Computed values

- dissociation of adsorbed Al(CH2CHCH2)I2 into adsorbed Al(CH2CHCH2)I and I on the Al/Rh-terminated RhAl(110) surface: rev-vdW-DF2 Al-I distance in the transition state (breaking bond) 3.17 Å, magnitude of the transition state's imaginary frequency (rigid slab) 10 cm-1, net Bader charge on the adsorbate in the transition state 0.28 e, zero-point correction to the forward barrier -0.01 eV
- O_i defect in amorphous In-Ga-Zn oxide, cation ratio In:Ga:Zn = 1:3:2, at a site where it rests at charge 0 as a peroxide ion, with O bonded to Ga at 1.88 Å, Zn at 2.08 Å, and O bonded to Ga at 1.84 Å: r2SCAN (remark: a learned potential made the glass; not checked against measurements, and a related check on crystals missed; the RPA puts such levels lower in energy; one site in one model) transition level below conduction band (0/-2) 1.12 eV
- gas-phase dissociation HfCpBr3⁺ → HfCpBr2 + Br⁺: ωB97M-V//ωB97X-D3(BJ) (remark: not checked against measurements) dissociation energy at 0 K 6.74 eV
- *CH3CHC(O)CHCHCHC + *O → *CH3CHC(O)CCHCHC + *OH on Ir(111): RPBE//rev-vdW-DF2 activation barrier from the separately adsorbed reactants 1.16 eV
- gas-phase reaction Sn(tBu)Cl3 → SnHCl3 + Me2C=CH2: ωB97M-V//PBE0-D3(BJ) (remark: not checked against measurements) activation enthalpy at 298 K (one step) 317.2 kJ/mol, Gibbs energy of activation at 298 K and 1 bar (one step) 317 kJ/mol, Gibbs energy of activation at 500 K and 1 bar (one step) 317 kJ/mol, Gibbs energy of activation at 700 K and 1 bar (one step) 316 kJ/mol
- silver on the Ru sublattice at the Σ3 (112)[1-10] symmetric tilt grain boundary in RuAl with the CsCl structure, solute coverage 2.29 atoms/nm²: LAK + Landauer transport (remark: the same calculation in r2SCAN missed its lab check on pure metals' clean boundaries; the solute hardly binds there; the solute's site lies off the boundary plane; may not be converged) specific resistance added to the clean boundary's 0.156 fΩ m², specific resistance 0.853 fΩ m², mean electron reflection probability 53.8 %, Landauer conductance per area 0.6304 ×10¹⁵ S/m²
- bond cleavage in gaseous MoCl5⁻ yielding MoCl4⁻ and a neutral Cl atom: ωB97M-V//ωB97X-D3(BJ) (remark: not checked against measurements) dissociation energy at 0 K 3.15 eV
- rutile TiO2 with 1 Ti replaced by Al and 1 interstitial hydrogen in a supercell of 8 formula units, lowest-energy configuration sampled, (110) thin film at -2% biaxial epitaxial strain, space group P1, axes referred to ideal rutile with a ≤ b, monodomain at 0 K and constant strain: r2SCAN+rVV10 with PBEsol's Born charges and ε∞ (remark: this method missed its lab check; the cell is polar, so this may be a frozen ferroelectric's response; r2SCAN+rVV10 missed a lab check of how strain shifts anatase's soft mode; undoped rutile TiO2 comes out much too soft) polarization induced by 1 MV/cm (normal to the film, in the softer sense) 6.50 μC/cm², energy density stored at 1 MV/cm (normal to the film, in the softer sense) 3.49 J/cm³
- silicon-rich amorphous SiN:H containing 13 at.% hydrogen (modeled as Si52N56H16), reaction Si-N + HF → Si-F + H-N of one molecule with one Si-N bond, one representative scissile bond of 1.75 Å making angles of 108° and 125° at N, first shells: 1 H and 3 N around the attacked Si, 3 Si around the leaving N: r2SCAN+rVV10 (remark: the glass is a bond-switching model) zero-point correction to the energy of the molecule beside the bond before it reacts (relative to the free gas and the empty glass) 0.07 eV
- formation of the MoCl2⁺/I⁻ ion pair in electron collisions with free MoCl2I molecules: CCSD(T)//ωB97X-D3(BJ) (remark: not checked against measurements) thermochemical threshold energy at 0 K 8.29 eV
- gaseous MoCp(OH)2, name: (cyclopentadienyl)dihydroxomolybdenum: PBE0-D3(BJ)//ωB97X-D3(BJ) (remark: not checked against measurements) anion vertical detachment energy 0.91 eV
- an isolated pair of neutral Br and Ba atoms, lowest electronic state found, positive if the Ba end is positive: scalar-relativistic r2SCAN dipole moment (1.3 Å apart) 1.18 D, dipole moment (1.4 Å apart) 1.09 D, dipole moment (1.5 Å apart) -0.01 D, dipole moment (1.6 Å apart) -1.39 D, dipole moment (1.8 Å apart) 0.26 D, dipole moment (2 Å apart) 1.50 D
- pristine W(110), ordered monolayer of the thiol C12H10S (R-SH → RS* + ½ H2, R = biphenyl-4-yl), areal density 4.04 nm⁻², 2-molecule supercell: optB88-vdW on rev-vdW-DF2 geometries (remark: not checked against measurements; noisy by about 0.05 eV) work function of the uncoated surface 5.07 eV
- bare AlN(10-10), surface Al atom (bonded to 3 N, and to Cl of the adsorbate; level with the adsorbate-free surface's top heavy atom; Al-N 1.78 to 1.90 Å, Al-adsorbate Cl 2.36 Å; one of 2 alike) beside intact adsorbed HfCl4, coverage 1.08 per nm²: r2SCAN ΔSCF on r2SCAN+rVV10 geometries (remark: its lab check passed, but had no case like this) core-level Al 2p3/2 binding-energy shift (relative to the substrate's own line) 0.56 eV, initial-state part of the Al 2p3/2 shift (relative to the substrate's own line) 0.44 eV, final-state (screening) part of the Al 2p3/2 shift (relative to the substrate's own line) 0.12 eV
- bixbyite In2O3 in Ia-3, N on O's site next to interstitial H, charge 0, C1 symmetry, local vibrational mode: the highest of 4, mainly a stretch of N-H: r2SCAN isotope shift of the harmonic wavenumber (D in place of the defect's H) -899.8 cm-1, harmonic H/D wavenumber ratio (D in place of the defect's H) 1.370, isotope shift of the harmonic wavenumber (¹⁵N in place of ¹⁴N at the defect's N) -7.0 cm-1
- polar orthorhombic (Pca21) Hf0.5Zr0.5O2 with Ce on 6.25% of the cation sites, clamped to the polar phase's (111) plane at -2% biaxial strain, in its own lowest orientation, one quasi-random Hf15Zr15Ce2O64 cell: HSE06 on r2SCAN+rVV10 geometries (remark: not checked against measurements) highest filled level relative to the polar Pca21 film's (aligned at the anions) 0.00 eV, lowest empty level relative to the polar Pca21 film's (aligned at the anions) 0.00 eV